| crystal | symmetry | functional | computed smallest valence-to-conduction band separation at the same k-point [eV] |
|---|---|---|---|
| Rb4MgBr6 | #167 | HSE | 5.28 |